r2SCAN predicts that tetragonal lanthanum ruthenium silicide LaRu2Si2 [I4/mmm, tetragonal] has a D(E) averaged from about 0.2 eV below to about 0.2 eV above EF of 0.409 states/eV per atom. PBEsol gives cubic LaAg intermetallic [Pm-3m, cubic] a D(E) averaged from about 0.2 eV below to about 0.2 eV above EF of 1.065 states/eV per atom and an average band velocity magnitude at EF of 4.659 10⁵ m/s. PBEsol predicts that monoclinic titanium nickel silicide Ti3NiSi4 [Pm, monoclinic] has a D(E) averaged from about 0.2 eV below to about 0.2 eV above EF of 0.487 states/eV per atom. PBE+D3(BJ) predicts that monoclinic niobium platinum selenide NbPtSe4 [P2/m, monoclinic] (1 GPa) has a D(E) averaged from about 0.2 eV below to about 0.2 eV above EF of 0.626 states/eV per atom. r2SCAN gives tetragonal lead antimonide PbSb [P4/mmm, tetragonal] (remark: doubtful) a D(E) averaged from about 0.2 eV below to about 0.2 eV above EF of 0.601 states/eV per atom and an average band velocity magnitude at EF of 11.36 10⁵ m/s. WC gives WC-type VN [P-6m2] (+3% uniaxial strain along [1-100], other dimensions held) a D(E) averaged from about 0.2 eV below to about 0.2 eV above EF of 0.161 states/eV per atom. PBE gives CoRh [P3m1] (on the lattice of CoFe) a D(E) averaged from about 0.2 eV below to about 0.2 eV above EF of 1.267 states/eV per atom, a spin polarization near the Fermi level of -3.50 % and a max. atomic spin moment ms of 1.517 μB. AM05+SOC gives LaC2 [I4/mmm] (on the lattice of YC2) a D(E) averaged from about 0.2 eV below to about 0.2 eV above EF of 0.265 states/eV per atom and an average band velocity magnitude at EF of 8.591 10⁵ m/s.